Ti2Hf3N5(110) slab (space group I4/mmm), t_film = 8.8 Å; DFT-PBEsol; surface formation energy: 1.60 J/m^2
AuPdSrAs2(100) slab (space group P4/nmm), t_film = 4.5 Å; DFT-r2SCAN (remark: doubtful); electron work function: 3.92 eV
Mo5Ta2 (space group R-3m); MACE-MPA-0 (machine-learned potential); E_form: -0.14 eV atom⁻¹
Pd3W(100) slab (space group Pmmn), t_film = 4.5 Å; DFT-PBEsol; mean density of states in a window of roughly ±0.2 eV centred on EF: 0.777 states/eV per atom
SnCo2Mg (space group P4/mmm), Ga_{Sn} defect, 1 of 8 replaced; DFT-PBEsol; mean density of states in a window of roughly ±0.4 eV centred on EF: 0.667 states/eV per atom; spin polarization ratio near the Fermi energy: 0.06 %; total magnetic moment per cell: 1.08 Bohr magnetons; maximum local spin moment: 0.083 Bohr magnetons
Mg2AlGa3O8 (space group R-3m); DFT-HSE06; E_form: -2.48 eV atom⁻¹
Sn7Cu2Sr3 (space group P2/m), neutral V_{Cu} defect, 24-atom supercell; DFT-r2SCAN; mean density of states in a window of roughly ±0.4 eV centred on EF: 0.404 states/eV per atom
Au6HfMg5(100) slab (space group C2/m), t_film = 13.9 Å; DFT-r2SCAN; electron work function: 4.09 eV
PtMo(101) slab (space group P4/mmm), t_film = 9.0 Å; BEEF-vdW; mean density of states in a window of roughly ±0.2 eV centred on EF: 1.054 states/eV per atom
Ru3VGe2(101) slab (space group P4/mmm), t_film = 5.7 Å; DFT-PBEsol; mean density of states in a window of roughly ±0.2 eV centred on EF: 0.905 states/eV per atom; maximum local spin moment: 0.000 Bohr magnetons
Cu2ZnSiS4 (space group Pmn21); evGW0@r2SCAN; computed maximum bandgap in the neighbourhood of the Fermi energy: 2.307 eV; computed energy gap between occupied and unoccupied states: 2.307 eV; vs measured: band gap 3.25 eV (orthorhombic, wurtzite-derived)
Pt2Co(001) slab (space group I41/amd), t_film = 22.9 Å; DFT-r2SCAN (remark: doubtful); mean density of states in a window of roughly ±0.2 eV centred on EF: 0.814 states/eV per atom
Hf3AlC (space group Cmcm); PET-OMat-S (machine-learned potential); G_VRH: 83.99 GPa; modulus of elasticity (Hill average): 209.4 GPa; maximum zone-centre phonon frequency ω_max of the modelled cell: 577.6 cm^-1; νH: 0.247; longitudinal sound velocity vl (polycrystalline): 4.773 km s⁻¹; isotropic aggregate VS: 2.768 km s⁻¹
Hf4Ti3CN6 (space group R3m), S substituting for N (site 2 of 6), 5.56% S; v2-sregTM; mean density of states in a window of roughly ±0.4 eV centred on EF: 0.352 states/eV per atom
Al3GaIn3P7 (space group Cm), neutral V_{P} defect (site 3 of 7), 42-atom cell, chemical potentials of the pure elements; DFT-PBEsol (remark: doubtful: it relaxed to a cell whose proportions differ from the given one's by over 8%); E_form: 3.67 eV
VS (vanadium monosulfide) (space group Pnma), (010) slab, t_film = 4.7 Å; PBEsol+DMFT; computed E_gap: 0.00 eV
Au3LaSr(001) slab (space group Cmcm), t_film = 6.9 Å; DFT-r2SCAN; mean density of states in a window of roughly ±0.2 eV centred on EF: 0.732 states/eV per atom
Sc2S2Te(010) slab (space group Immm), t_film = 7.6 Å; DFT-PBEsol; surface formation energy: 0.44 J/m^2
hcp Au (space group P63/mmc), (11-20) surface, 7.2 Å film; DFT-r2SCAN (remark: doubtful); surface formation energy: 1.01 J/m^2; vs measured: Au (Fm-3m): mean surface energy 1.41 J/m² (at melting point, in vacuum, zero creep)
W2Mo2Co (space group Cm), (010) surface, 4.7 Å film; PET-OMat-S (machine-learned potential); surface formation energy: 2.97 J/m^2
Fe3Ge (space group Pm-3m), Mg_{Fe} defect, 1 of 24 replaced; DFT-r2SCAN (remark: doubtful: it includes the strain energy of another functional's geometry); substitution energy E_sub: 0.93 eV
RuBaP (space group P4/nmm); vdW-DF2; compression modulus: 36 GPa
TaW4Mo (space group P21/m), (010) surface, 8.9 Å film; MS-PBEl (remark: doubtful: it includes the strain energy of another functional's geometry); surface formation energy: 3.32 J/m^2
MoNbTa2B4 (space group Amm2), neutral V_{B} defect (site 1 of 3), 24-atom supercell; WC; mean density of states in a window of roughly ±0.4 eV centred on EF: 0.282 states/eV per atom
Ra2SH2 (space group I4/mmm); vdW-DF2; C44: 4.90 GPa; νH: 0.342; longitudinal sound velocity vl (polycrystalline): 2.830 km s⁻¹; isotropic aggregate VS: 1.388 km s⁻¹; Debye temperature ΘD from the average sound velocity: 154.8 K
L12 Rh3V, Ti_{V} defect, 1 of 8 replaced; DFT-r2SCAN; substitution energy E_sub: -1.16 eV
Sn4PtS3Se7 (space group Cm); rVV10; E_form: -0.37 eV atom⁻¹
ScPtGaAl (space group Cmc21), Cd substituting for Al, 1 in 8; DFT-HSE06; mean density of states in a window of roughly ±0.4 eV centred on EF: 0.336 states/eV per atom
VZr4Hf3N8 (space group R-3m), neutral v_{Zr} defect (site 2 of 2), 32-atom supercell; DFT-HSE06; total magnetic moment per cell: 5.105 Bohr magnetons; maximum local spin moment: 2.055 Bohr magnetons
Mo2WS5Te (space group P3m1), Se_{Te} defect, 1 of 7 replaced; DFT-HSE06; computed maximum bandgap in the neighbourhood of the Fermi energy: 0.413 eV; computed energy gap between occupied and unoccupied states: 0.413 eV
ZnN4H8Cl2 (space group C2/m), S_{Cl} defect, 1 of 6 replaced; r2SCAN+D4; substitution energy E_sub: 3.10 eV
Sn3VS3Se5 (space group Pm), 2D sheet, 2-layer stack; optPBE-vdW; magnetic moment per atom: 0.06 μB per atom